Simulation summary

When P63/mmc MnSb(10-10) on I4/m Ba2CaWO6(112) is calculated with r2SCAN+rVV10, the shortest film–substrate distance is 2.06 Å and the interfacial dipole is 1.49 eV.
We ran r2SCAN+rVV10 on a L12 VRh3(110)/CaF2-type NiSi2(110) stack and found that its ideal work of separation (W_sep) is 4.39 J/m^2, its shortest film–substrate distance is 2.31 Å and its contact potential difference V_CPD is -0.390 eV.
When rhombohedral RbTmS2(0001) on a tetragonal CuAlSe2(101) substrate is calculated with r2SCAN+rVV10 with HSE06 band edges (remark: 4f levels left out), the valence band step from the substrate to the film is 1.51 eV and the conduction band step from the substrate to the film is 2.38 eV.
When a tetragonal SmSF(001)/tetragonal AlInAs2(001) [zincblende (100)] stack is calculated with r2SCAN+rVV10, the ideal work of separation (W_sep) is 0.300 J/m^2, the shortest film–substrate distance is 2.94 Å and the interfacial dipole is 0.343 eV.
We ran r2SCAN+rVV10 on a hexagonal SrIn2P2(0001)/monoclinic HfZrO4(001) [ferroelectric hafnia (100)] stack and found that its ideal work of separation (W_sep) is 1.01 J/m^2, its shortest film–substrate distance is 2.19 Å and its interfacial dipole is -0.306 eV.
When a hexagonal Re(10-11)/monoclinic Lu2SiO5(20-1) stack is calculated with r2SCAN+rVV10 (remark: this method failed a lab check: work of separation), the ideal work of separation (W_sep) is 1.65 J/m^2.
We ran r2SCAN+rVV10 with HSE06 band edges on cubic SrTiO3(110) on a monoclinic La2Si2O7(011) substrate and found that its valence band step from the substrate to the film is -0.165 eV and its conduction band step from the substrate to the film is -3.78 eV.
We ran r2SCAN+rVV10 on YTaO4(−111) with a Pd(111) overlayer and found that its interfacial distance is 1.99 Å.
We ran r2SCAN with HSE06 band edges on Pt3Au on amorphous SiO2 (remark: a learned potential made the glass; doubtful) and found that its p-type Schottky barrier is 4.12 eV.
When a cubic TiC(100)/tetragonal InGaAs2(100) [zincblende (110)] stack is calculated with r2SCAN+rVV10 (remark: this method failed a lab check: work of separation), the ideal work of separation (W_sep) is 0.817 J/m^2.
We ran r2SCAN+rVV10 with HSE06 band edges on B3 AlSb(110) on a cubic ZnTe(110) substrate and found that its valence band step from the substrate to the film is 0.470 eV and its conduction band step from the substrate to the film is -0.00960 eV.
We ran r2SCAN+rVV10 on P21 HfZrO4(10-2) [ferroelectric hafnia (210)] on Pnna BiNbO4(010) and found that its ideal work of separation (W_sep) is 1.37 J/m^2, its shortest film–substrate distance is 2.05 Å and its interfacial dipole is 1.23 eV.